{"compound": "PbTaO3 (lead tantalum oxide)", "space_group": "Pm-3m, #221", "method": "RPA@r²SCAN", "E_f [eV per atom]": -2.2}
{"compound": "GaAlNP", "space_group": "P3m1", "system": "+1.5% uniaxial strain along [0001]", "method": "DFT-PBEsol", "lowest optical phonon frequency at Γ (imaginary shown as negative) [cm⁻¹]": 111.6}
{"compound": "RbMg4As3", "space_group": "P4/mmm", "system": "on the lattice of RbMg4Sb3", "method": "HSE03", "calculated bandgap energy [eV]": 1.3}
{"compound": "α-GeSe", "space_group": "Pnma", "method": "r²SCAN+rVV10", "lowest optical phonon frequency at Γ (imaginary shown as negative) [cm⁻¹]": 33.43}
{"compound": "Bi2O2S", "space_group": "Pnnm, #58", "system": "+1% uniaxial strain along [001]", "method": "r²SCAN+D3(BJ)+SOC", "strain-induced change in total energy [meV per atom]": 0.697, "tension-positive uniaxial stress [GPa]": 1.248}
{"compound": "BaSrF4", "space_group": "P4/mmm", "system": "1 + 1 superlattice", "method": "PET-MAD-S 1.6 (machine-learned potential)", "Voigt–Reuss–Hill shear modulus [GPa]": 32.25, "VRH-averaged elastic modulus E [GPa]": 83.16, "Voigt-Reuss-Hill Poisson ratio ν_VRH": 0.289, "polycrystalline longitudinal elastic wave velocity v_l [km/s]": 4.841, "polycrystalline shear wave velocity [km/s]": 2.637, "θ_D from the mean sound velocity [K]": 334.4}
{"compound": "Zn2IBr3", "space_group": "P-4m2, #115", "method": "MACE-MPA-0 (machine-learned potential)", "E_f [eV per atom]": -0.4}
{"compound": "SnZrS3Se", "space_group": "C2/m, #12", "method": "PET-OMAD-S (machine-learned potential)", "E_f [eV per atom]": -0.9}
{"compound": "ScInAl2N4 (scandium indium aluminum nitride)", "space_group": "C2/m, #12", "system": "at 4 GPa", "method": "DFT-PBEsol", "lowest optical phonon frequency at Γ (imaginary shown as negative) [cm⁻¹]": 167.8, "average lattice thermal conductivity at 300 K [W/m-K]": 14.44, "Tr(κ_L)/3 at 300 K with zero isotopic mass variance [W/m-K]": 14.45}
{"compound": "Mn3Co4Ge", "space_group": "I4/mmm", "system": "+0.8% biaxial strain in the (100) plane", "method": "DFT-PBEsol", "cell volume per atom [Å³ per atom]": 11}
{"compound": "CaMg2P2 (calcium magnesium phosphide)", "space_group": "P-3m1, #164", "system": "-1.2% uniaxial strain along [0001]", "method": "MN15-L", "calculated minimum direct energy gap [eV]": 2.827}
{"compound": "ScAsS4", "space_group": "P-1, #2", "method": "DFT (LDA)", "E_f [eV per atom]": -0.9}
{"compound": "YNi4Si (yttrium nickel silicide)", "space_group": "Cmmm, #65", "system": "on the lattice of YNi4Al", "method": "GAM", "mean density of states in a window of roughly ±0.2 eV centred on E_F [states/eV per atom]": 0.686}
{"compound": "HfPdAgZn intermetallic", "space_group": "F-43m, #216", "method": "PET-OMAD-S (machine-learned potential)", "remark": "without LO-TO splitting", "highest-frequency Γ mode without LO–TO splitting [cm⁻¹]": 157}
{"compound": "Y2CoRu3P4 (yttrium cobalt ruthenium phosphide)", "space_group": "C222, #21", "system": "+2% biaxial strain in the (001) plane", "method": "DFT-HSE06", "calculated bandgap energy [eV]": 0.0}
{"compound": "stannite-type ZnCu2SiTe4", "system": "-0.75% uniaxial strain along [110]", "method": "DFT-r2SCAN", "calculated minimum direct energy gap [eV]": 0.571, "lab value": "unstrained ZnCu2SiTe4 (stannite, I-42m): band gap 1.47 eV (300 K, direct)"}
{"compound": "AuV4C2S", "space_group": "P-6m2, #187", "method": "DFT-HSE06", "remark": "doubtful: it includes the strain energy of another functional's geometry", "E_f [eV per atom]": -0.7}
{"compound": "MgCd3S4 (magnesium cadmium sulfide)", "space_group": "P-43m, #215", "method": "PET-OMAD-S (machine-learned potential)", "cell volume per atom [Å³ per atom]": 24}
{"compound": "Mn2Fe3 intermetallic", "space_group": "Fmmm, #69", "system": "at 12 GPa", "method": "DFT-PBEsol", "lowest optical phonon frequency at Γ (imaginary shown as negative) [cm⁻¹]": -131.7}
{"compound": "SrCd3S4 (strontium cadmium sulfide)", "space_group": "P4/mmm, #123", "method": "r²SCAN+D3(BJ)", "E_f [eV per atom]": -1.2}
{"compound": "SrCo2Al9 intermetallic", "space_group": "P6/mmm, #191", "method": "DFT-r2SCAN", "bulk resistivity at room temperature [μΩ·cm]": 12}
{"compound": "ZnZr3Ti2 intermetallic", "space_group": "P4/mmm, #123", "method": "DFT-PBEsol", "E_f [eV per atom]": 0.0}
{"compound": "ScIn2AlN4", "space_group": "R3m", "system": "-1% biaxial strain in the (0001) plane", "method": "evGW0@r²SCAN", "calculated bandgap energy [eV]": 2.8}
{"compound": "Sn4SiGe5", "space_group": "Imm2, #44", "method": "DFT-r2SCAN", "ρ [g/cc]": 5.291, "mean distance to the closest neighbouring atom [Å]": 2.565, "lattice parameter a [Å]": 4.236, "unit-cell edge length b [Å]": 4.249, "c [Å]": 30.20, "mean interatomic distance between silicon and its 4 nearest neighbouring atoms [Å]": 2.485}